{"formula": "GaCoCuO4", "sg": "Imma", "case": "Rh_Co, 1/4 substitution", "xc": "DFT-HSE06", "remark": "not the ground state; doubtful", "net spin moment of the cell [μB]": 14, "largest spin moment on one atom [μB]": 2.763}
{"formula": "Ca2KO6I", "sg": "R3", "case": "Ca_I^{0}, 40 atoms/cell", "xc": "DFT-r2SCAN", "net spin moment of the cell [μB]": 5, "largest spin moment on one atom [μB]": 1.028}
{"formula": "SnMgP2O8", "sg": "C2/m", "case": "Ga_Sn, 1/4 substitution", "xc": "DFT-r2SCAN", "net spin moment of the cell [μB]": 1, "largest spin moment on one atom [μB]": 0.091}
{"formula": "SrRu2O6", "sg": "P-31m", "case": "Os substituting for Ru, 1 in 6", "xc": "r2SCAN+rVV10", "net spin moment of the cell [μB]": 0.000, "largest spin moment on one atom [μB]": 1.575}
{"formula": "AlScN2", "sg": "P2/m", "case": "V_Sc^{0} (site 1 of 2), 24 atoms/cell", "xc": "DFT-PBEsol", "remark": "doubtful: the moment doesn't fit the electron count, so bands are partly filled on this k-mesh", "net spin moment of the cell [μB]": 2.011, "largest spin moment on one atom [μB]": 0.282}
{"formula": "NaGeBiTe3", "sg": "P3m1", "case": "V_Bi^{0}, 24 atoms/cell", "xc": "TPSSh", "remark": "doubtful", "net spin moment of the cell [μB]": 1}
{"formula": "β-W-type InNb3", "case": "Cr_Nb, 1/24 substitution", "xc": "DFT-PBEsol", "remark": "doubtful", "net spin moment of the cell [μB]": 3.045}
{"formula": "Sc7CoBr12", "sg": "R-3", "case": "Hf substituting for Sc (next to 5 Br and 1 Co), 7.14% Hf", "xc": "DFT-r2SCAN", "net spin moment of the cell [μB]": 1, "largest spin moment on one atom [μB]": 0.449}